Simulation summary

[mBEEF] ordered Hf0.5Ti0.5S2, atomically thin sheet: ionization energy = 6.73 eV
[HSE06 hybrid DFT] ordered CdS0.5Te0.5 (space group Pmc2_1), (010)-oriented surface, 7.5-Å-thick slab: ionization energy = 5.66 eV
[HISS] InGa4AsSb4 (space group Cm), (010) surface, 8.6 Å film: ionization energy = 5.19 eV
[r2SCAN meta-GGA] Cd2P3I (space group C2/c), (010)-oriented surface, 9.3-Å-thick slab: ionization energy = 4.59 eV
[HSE06 hybrid DFT] CaCl2-type PtO2, (100)-oriented surface, 13.4-Å-thick slab: ionization energy = 7.18 eV
[GGA-PBEsol] Cd4ZnSe2Te3 (space group Imm2), (010)-oriented surface, 6.6-Å-thick slab: ionization energy = 5.25 eV
[GGA-PBEsol] In2S (space group P31m), (10-10)-oriented surface, 5.7-Å-thick slab: ionization energy = 4.11 eV
[r2SCAN meta-GGA] Mg6InBi5 (space group P-1), (010)-oriented surface, 13.1-Å-thick slab: ionization energy = 4.11 eV